formula	case	functional	remark	log10(rate on TiSi₂(001) / rate on SiO₂) at 250 °C	log10(rate on TiSi₂(001) / rate on SiO₂) at 400 °C
clean C54 TiSi₂(001) versus amorphous SiO₂ with 4.1 OH groups per nm²	initial uptake of MoCl5 after the inhibitor acetylacetone (enol) (100 Pa; a full layer wherever it stays), precursor at 10 Pa	transition-state theory on r2SCAN+rVV10 (no better than guessing on published processes)	this method missed its lab check on sticking probabilities; first steps on ideal surfaces, not a film's selectivity; one patch of a glass that a learned potential made; the slab has a lower form; this approach missed its lab check on selectivity; uptake on SiO2 may be too low; uptake on TiSi2(001) may be too high	1.0	0.9